Calculated properties

- MgHf4Nb6Sn4C8 (001) surface (P2/m): DFT (r2SCAN) surface formation energy 0.80 J/m²
- Cu3Ga2W2O12 (Pn-3): r2SCAN+U maximum atomic magnetic moment μ_max 0.69 μ_B, magnetization 0.00 T, magnetic energy difference ΔE = E_other − EFM (lowest-energy other order) -1 meV per magnetic atom
- CaHf(CN2)3 (R3c): hybrid DFT (HSE06) net spin moment 0.00 μB per atom
- Li2PdGeO4 (Pnnm): hybrid DFT (HSE06) theoretical bandgap energy 0.53 eV
- Y11MnGa20O48 (C2): r2SCANh cell volume per atom 11.4 A^3/atom
- TlSc3O6 (Ia-3): DFT (r2SCAN) modulus of rigidity 64 GPa, Young modulus 170 GPa
- VRh4Zn5 (Cmmm), (010) surface: the study of adsorption in HSE06+D4 (starting from r2SCAN's structures) H adsorption energy (HSE06+D4) -0.07 eV, CO adsorption energy (HSE06+D4) -0.49 eV, HSE06-D4 adsorption energy of H relative to that of CO 0.43 eV
- GeIr2O6 (Cmmm): DFT (r2SCAN) compression modulus 282 GPa
- ZrZn3 (Pm-3m): DFT (r2SCAN) modulus of rigidity 44.2 GPa, Young modulus 117 GPa
- RbLa4InTe4 (P2/m): r2SCAN+rVV10 cell volume per atom 36.8 A^3/atom
- Co2GaGe (P21): DFT (r2SCAN) formation energy from the elements -0.12 eV per atom
- Pb7SnTe8 (Fm-3m): r2SCAN+rVV10 crystal density 7.93 g/cm3, ΔE vs. competing phases 2 meV/atom, cohesive energy (E_coh) 3.29 eV per atom
- Mo2Os2N (P63/mmc): DFT (r2SCAN) modulus of rigidity 208 GPa, Young modulus 527 GPa
- CdAl2GeAs4 (I-42m): r2SCAN+rVV10 cell volume per atom 23.7 A^3/atom
- Pd6PtAu2Cd9 (Cmmm), (313) surface: DFT (r2SCAN) work function 4.52 eV
- Ni3CoTe8 (20-1) surface (C2/m), treated as non-magnetic: DFT (r2SCAN) work function 4.68 eV